Computed values

* Ba<sub>2</sub>NiPtRu<sub>2</sub>Ge<sub>4</sub> [P-4m2, #115], superlattice with 2/2 periodicity: r2SCAN volumetric mass density 7.976 g/cm³, average nearest-neighbour interatomic distance 2.629 Å, unit-cell parameter a 4.138 Å, lattice parameter c 24.83 Å, mean nearest-neighbour (NN) distance of nickel for a coordination number of 4 2.400 Å, mean nearest-neighbour (NN) distance of platinum for a coordination number of 4 2.451 Å
* ordered Cu<sub>2</sub>GeSe<sub>1.5</sub>S<sub>1.5</sub> [Pmm2, #25], superlattice with 2/2 periodicity: r2SCAN volumetric mass density 5.097 g/cm³, average nearest-neighbour interatomic distance 2.308 Å, unit-cell parameter a 3.872 Å, b-axis lattice constant 11.40 Å, lattice parameter c 10.82 Å, mean nearest-neighbour (NN) distance of selenium for a coordination number of 4 2.407 Å
* Co<sub>4</sub>Al<sub>3</sub>Si [P4/mmm, #123]: PBEsol volumetric mass density 6.481 g/cm³, average nearest-neighbour interatomic distance 2.405 Å, unit-cell parameter a 2.795 Å, lattice parameter c 11.31 Å, mean nearest-neighbour (NN) distance of cobalt for a coordination number of 8 2.431 Å
* CoPdSi<sub>2</sub> [P2<sub>1</sub>, #4]: r2SCAN volumetric mass density 7.511 g/cm³, average nearest-neighbour interatomic distance 2.380 Å, unit-cell parameter a 4.599 Å, b-axis lattice constant 4.619 Å, lattice parameter c 4.614 Å, conventional unit cell angle β 91.97 degrees